Calculated properties

| Compound | System | Theory | Remark | Result |
|---|---|---|---|---|
| Mo growth on Mo(110) by thermal ALD with Mo(C5H5)(CO)2(NO) as the precursor and NH3 followed by H2 as co-reactants | doses: 10 Pa for 2 s then 100 Pa for 10 s then 100 Pa for 10 s, with 5 s purges | a mean-field microkinetic model on rev-vdW-DF2 (worse than guessing on published processes) | this model missed its lab check; the model has no sink for the precursor's carbon, so any that stays limits growth; no growth of Mo, with solid MoC favoured; that may be false, as this functional puts deposition too far uphill; not yet steady | net areal density of Mo atoms added per cycle at 400 °C 0.080 atoms/nm² |
| thermal ALD of MoSi2 on Si-terminated tetragonal MoSi2(112) from MoI4, then SiH2I2 | doses: 10 Pa for 2 s then 100 Pa for 10 s, with 5 s purges | a mean-field microkinetic model on optB88-vdW//rev-vdW-DF2 (worse than guessing on published processes) | this model missed its lab check; growth from the precursor alone may be false; some by-products' volatility is assumed; saturation is unsure, as dense layers rebuild the surface; no growth of MoSi2, with solid MoI2 favoured; that may be false, as this functional puts deposition too far uphill; not yet steady | net areal density of Mo atoms added per cycle at 100 °C 0.12 atoms/nm²; net areal density of Si atoms added per cycle at 100 °C 0.00 atoms/nm² |
| MoOCl4/SiH3Cl thermal ALD of Mo3Si (MoOCl4 dosed first) on Si-terminated Mo3Si(110) | doses: 10 Pa for 2 s then 100 Pa for 10 s, with 5 s purges | a mean-field microkinetic model on RPBE//rev-vdW-DF2 (worse than guessing on published processes) | this model missed its lab check; some by-products' volatility is assumed; saturation is unsure, as dense layers rebuild the surface; etching; that may be false, as this functional puts deposition too far uphill; the amount may depend on the film's assumed reach; the cycles swing, perhaps falsely, and their mean is taken; etching may be this functional's error | net areal density of Mo atoms added per cycle at 200 °C -5.6 atoms/nm²; net areal density of Si atoms added per cycle at 200 °C -1.8 atoms/nm² |